Calculated properties

| formula | system | method | remark | result |
|---|---|---|---|---|
| aqueous deprotonation step [TaO(H3SiO4)(OH)3(H2O)]⁻ → [TaO(H2SiO4)(OH)3(H2O)]²⁻ + H⁺ | ligand, in any protonation state: silicate | ωB97M-V/SMD//B3LYP-D4 with no outer waters and a literature proton hydration energy | this method missed its lab check; the method's mean absolute error on like measurements is 4.1 log units | −log K_a at 25 °C 12.5; standard reaction free energy ΔG° at 25 °C 71.1 kJ/mol |
| the aqueous equilibrium [Sn(NH3)(H2O)4]²⁺ ⇌ [Sn(NH3)(OH)(H2O)2]⁺ + H2O + H⁺ | - | DLPNO-CCSD(T)/CBS//B3LYP-D4 plus ωB97M-V/SMD solvation with no outer waters and a literature proton hydration energy | the same calculation in ωB97M-V/SMD missed its lab check; the method's mean absolute error on like measurements is 4.4 log units | −log K_a at 25 °C -2.4 |
| uptake of one H2O molecule by [B(C2H4NO2)(OH)2](aq) yielding [B(C2H4NO2)(OH)3]⁻(aq) plus H⁺(aq) | ligand, in any protonation state: glycinate | PBE0-D3(BJ)/SMD//B3LYP-D4 with no outer waters and a literature proton hydration energy | the same calculation in ωB97M-V/SMD missed its lab check; the method's mean absolute error on like measurements is 4.1 log units | −log K_a at 25 °C 13.2 |
| [Cr(C2H7O7P2)(H2O)5]²⁺ = [Cr(C2H6O7P2)(H2O)4]⁺ + H2O + H⁺ (aqueous) | ligand, in any protonation state: 1-hydroxyethane-1,1-diphosphonate | PBE0-D3(BJ)/SMD//B3LYP-D4 with no outer waters and a literature proton hydration energy | the same calculation in ωB97M-V/SMD missed its lab check; the method's mean absolute error on like measurements is 4.1 log units | −log K_a at 25 °C -6.6 |
| acid dissociation [Sn(H3SiO4)(H2O)4]⁺(aq) ⇌ [Sn(H3SiO4)(OH)(H2O)2](aq) + H2O + H⁺(aq) | ligand, in any protonation state: silicate | ωB97M-V/SMD//B3LYP-D4 with no outer waters and a literature proton hydration energy | this method missed its lab check; the method's mean absolute error on like measurements is 4.1 log units | −log K_a at 25 °C -0.6; standard reaction free energy ΔG° at 25 °C -3.4 kJ/mol |
| the aqueous equilibrium [Fe(NO3)(H2O)5]⁺ ⇌ [Fe(NO3)(OH)(H2O)4] + H⁺ | ligand, in any protonation state: nitrate | ωB97M-V/C-PCM//B3LYP-D4 with no outer waters and a literature proton hydration energy | the same calculation in ωB97M-V/SMD missed its lab check | −log K_a at 25 °C 7.4 |
| the aqueous equilibrium [Mg(C3H3O4)(H2O)4]⁺ ⇌ [Mg(C3H2O4)(H2O)4] + H⁺ | ligand, in any protonation state: malonate | r²SCAN-D4/SMD//B3LYP-D4 with no outer waters and a literature proton hydration energy | the same calculation in ωB97M-V/SMD missed its lab check; the method's mean absolute error on like measurements is 4.0 log units | −log K_a at 25 °C 2.2 |
| [TiO(C4H6O6)(H2O)4]²⁺ = [Ti(C4H5O6)(OH)2(H2O)2]⁺ + H2O + H⁺ (aqueous) | ligand, in any protonation state: L-tartrate | r²SCAN-D4/SMD//B3LYP-D4 with no outer waters and a literature proton hydration energy | the same calculation in ωB97M-V/SMD missed its lab check; the method's mean absolute error on like measurements is 4.0 log units | −log K_a at 25 °C -8.8 |
| the aqueous equilibrium [Y(SO4)(H2O)7]⁺ ⇌ [Y(SO4)(OH)(H2O)6] + H⁺ | ligand, in any protonation state: sulfate | r²SCAN-D4/SMD//B3LYP-D4 with no outer waters and a literature proton hydration energy | the same calculation in ωB97M-V/SMD missed its lab check; the method's mean absolute error on like measurements is 4.0 log units | −log K_a at 25 °C 9.3 |
| acid dissociation [Pt(C3H3O4)(H2O)3]⁺(aq) ⇌ [Pt(C3H2O4)(H2O)2](aq) + H2O + H⁺(aq) | ligand, in any protonation state: malonate | PBE0-D3(BJ)/SMD//B3LYP-D4 with no outer waters and a literature proton hydration energy | the same calculation in ωB97M-V/SMD missed its lab check; the method's mean absolute error on like measurements is 4.1 log units; a structure keeps a stray imaginary mode | −log K_a at 25 °C -4.1 |